When the etch step (*O)SiF3 + H(g) → *O• + SiHF3(g) (H• breaking the last Si-O back bond, from the Si side; once the site has reacted with 1 HF) on α-quartz SiO2(0001) with a geminal silanol density of 9.7 nm⁻² (1.44 nm² surface cell) is calculated with HSE06-D3(BJ)//r2SCAN+rVV10 with a CCSD(T) cluster correction (remark: this method missed its lab check on barriers; a lower path may exist; semilocal DFT tends to lower or remove radicals' barriers), the activation energy from the adsorbed state is 2.04 eV, the transition-state energy minus the sum of the isolated reactant energies is 2.04 eV, the reverse barrier from the adsorbed products is 0.24 eV and the overall E_a (max. rise from any state to a later one, incl. desorption) is 2.19 eV.